Calculated properties

crystalline GaAlAs<sub>2</sub> (P-4m2) with 3.4×10²⁰ cm⁻³ of Cd impurities at 3.12% Al-site occupancy, ordered alloy, periodically repeated neutral dopants, lattice constants fixed at the undoped r2SCAN values, no SOC; LAK on r²SCAN geometries (remark: not checked against measurements); Fermi level below the valence band edge (undoped host with as many holes in jellium) 0.120 eV
α-PbO<sub>2</sub>-type (TiO<sub>2</sub>)_16 cell with 1 Ti → Ce, C2 space group, no applied stress; r²SCAN+rVV10 (remark: not checked against measurements; the α-PbO2-type cell's phonons weren't tested); shortest lattice constant 4.600 Å; middle lattice constant 4.924 Å; longest lattice constant 5.518 Å; volume per formula unit 31.24 Å³; largest displacement from an ideal site 0.35 Å